{"formula": "BaS6SnZr2", "sg": "Pmn21", "xc": "DFT (r2SCAN)", "net magnetic moment μ [μB per atom]": 0.00}
{"formula": "RhPb2", "sg": "Fddd", "xc": "DFT (r2SCAN)", "net magnetic moment μ [μB per atom]": 0.00}
{"formula": "GaTi2V3", "sg": "P63/mmc", "xc": "DFT (r2SCAN)", "net magnetic moment μ [μB per atom]": 0.00}
{"formula": "Al2CrO4", "sg": "Imma", "xc": "r2SCAN+U+rVV10", "net magnetic moment μ [μB per atom]": 0.00}
{"formula": "KNa5O3", "sg": "R-3m", "xc": "r2SCAN+rVV10", "net magnetic moment μ [μB per atom]": 0.00}
{"formula": "ZrCo5", "sg": "P6/mmm", "xc": "DFT (PBE)", "net magnetic moment μ [μB per atom]": 1.08}
{"formula": "C4MnN4Pt2Sr", "sg": "C2/m", "xc": "DFT (r2SCAN)", "remark": "the magnetic order is undecided", "net magnetic moment μ [μB per atom]": 0.00}
{"formula": "Ga3Mn2Sc", "sg": "P4/mmm", "xc": "DFT (r2SCAN)", "net magnetic moment μ [μB per atom]": 0.00}
{"formula": "Ag2Br3", "sg": "P-1", "xc": "HSEsol", "net magnetic moment μ [μB per atom]": 0.03}
{"formula": "CsNaO3Zr", "sg": "Cmcm", "xc": "r2SCAN+rVV10", "net magnetic moment μ [μB per atom]": 0.00}
{"formula": "BaO13S4", "sg": "C2/c", "xc": "DFT (r2SCAN)", "net magnetic moment μ [μB per atom]": 0.00}
{"formula": "AgAsS2", "sg": "Cc", "xc": "DFT (PBE)", "net magnetic moment μ [μB per atom]": 0.00}
{"formula": "B12Ir2Ta5", "sg": "R3m", "xc": "DFT (PBE)", "net magnetic moment μ [μB per atom]": 0.00}
{"formula": "F6LiScSr", "sg": "P321", "xc": "DFT (r2SCAN)", "net magnetic moment μ [μB per atom]": 0.00}
{"formula": "Mg5SSe3Te", "sg": "P1", "xc": "r2SCAN+rVV10", "net magnetic moment μ [μB per atom]": 0.00}
{"formula": "Fe2H4O9Sr3", "sg": "P1", "xc": "r2SCAN+rVV10", "net magnetic moment μ [μB per atom]": 0.00}